Within r2SCAN+rVV10, a surface Si atom (bonded to 3 Si, and to O of the adsorbate; level with the adsorbate-free surface's top heavy atom) beside reacted trifluoroacetylacetone (enol) (turned into C5H6F3O2 (with H from the slab, on Si)) on H-covered Si(100)-p(2×1) with all dimers doubly occupied (one H per dimer Si) (surface concentration Γ = 0.85 nm⁻²) (remark: other products may be lower) is found to have a minimum Si–Si bond length of 2.34 Å, a longest Si–Si bond of 2.42 Å and a r(Si_surf–O_ads) of 1.68 Å.